{"formula": "the gas-phase reaction Ag(NEt2) → AgH + EtN=CHMe", "xc": "r2SCAN-D4//PBE0-D3(BJ)", "remark": "not checked against measurements", "activation enthalpy at 298 K (one step) [kJ/mol]": 150.2}
{"formula": "the gas-phase reaction Hf(MeCp)2Me(OMe) + H2O → Hf(MeCp)Me(OH)(OMe) + MeCpH", "xc": "ωB97M(2)//PBE0-D3(BJ)", "remark": "not checked against measurements; the barrier from the reactants' complex may be much higher", "activation enthalpy at 298 K (one step, from separated reactants) [kJ/mol]": 90.0}
{"formula": "gas-phase silyl group transfer between Al(CH3)2Cl and SiHCl3 producing Al(SiCl3)(CH3)Cl and CH4", "xc": "CCSD(T)//ωB97X-D3(BJ)", "remark": "not checked against measurements", "activation enthalpy at 298 K (from separated reactants, singlet path) [kJ/mol]": 146.3}
{"formula": "gas-phase reaction CH3CH(CH3)NH2 → CH3CHCH2 + NH3", "xc": "rev-vdW-DF2//PBE0-D3(BJ)", "remark": "the same calculation in ωB97M-V missed its lab check on main-group barriers", "activation enthalpy at 298 K (one step) [kJ/mol]": 258.9}